Simulation summary

1. SrTiO$_{3}$ (space group No. 194), +3.6% biaxial strain in the (0001) plane, other dimensions held: PET-OMAD-S (machine-learned potential) energy relative to the unstrained cell 32.10 meV/atom, mean in-plane stress, positive in tension 10.90 GPa
2. Li$_{2}$GeS$_{3}$ (space group No. 9), +2.25% shear strain between [001] and [010]: PBE+D3(BJ) (remark: doubtful: it includes the strain energy of another functional's geometry) energy relative to the unstrained cell 0.732 meV/atom
3. Li$_{2}$PdIn (space group No. 216), -1% uniaxial strain along [111]: PET-OMat-S (machine-learned potential) energy relative to the unstrained cell 0.423 meV/atom, uniaxial stress, positive in tension -0.861 GPa
4. CoPdNi2Si8 (space group Cm), +1.6% biaxial strain in the (010) plane: r2SCAN (remark: doubtful) energy relative to the unstrained cell 5.874 meV/atom
5. SnPbSe2 (space group R-3m), -2.4% biaxial strain in the (10-10) plane: PBEsol energy relative to the unstrained cell 8.966 meV/atom, mean in-plane stress, positive in tension -2.203 GPa
6. CuFe (space group No. 187), -1% biaxial strain in the (10-10) plane: MACE-MPA-0 (machine-learned potential) energy relative to the unstrained cell 1.442 meV/atom, mean in-plane stress, positive in tension -1.983 GPa
7. LuBi$_{2}$O$_{4}$Cl (space group No. 123), -1.5% biaxial strain in the (001) plane, other dimensions held: PET-OMat-S+D3(BJ) (machine-learned potential) energy relative to the unstrained cell 6.555 meV/atom, mean in-plane stress, positive in tension -4.479 GPa
8. As2Te3 (space group C2/m), +1.6% uniaxial strain along [100]: PBEsol+D3 energy relative to the unstrained cell 1.164 meV/atom, uniaxial stress, positive in tension 0.798 GPa
9. alpha-cristobalite-like CO$_{2}$, +1.5% uniaxial strain along [001], other dimensions held: PET-OMAD-S+D3(BJ) (machine-learned potential) energy relative to the unstrained cell 1.095 meV/atom, uniaxial stress, positive in tension 3.142 GPa
10. Cs$_{2}$SeBr$_{6}$ (space group No. 225), +2.4% uniaxial strain along [111]: MACE-MPA-0+D3(BJ) (machine-learned potential) energy relative to the unstrained cell 1.178 meV/atom, uniaxial stress, positive in tension 0.437 GPa
11. Hf$_{2}$ZrS$_{6}$ (space group No. 164), +1.5% uniaxial strain along [1-100], other dimensions held: PBE+D3(BJ) energy relative to the unstrained cell 2.123 meV/atom, uniaxial stress, positive in tension 2.065 GPa
12. PtCuSn2 (space group P-3m1), +1.6% biaxial strain in the (0001) plane: PBEsol (remark: doubtful) energy relative to the unstrained cell 4.922 meV/atom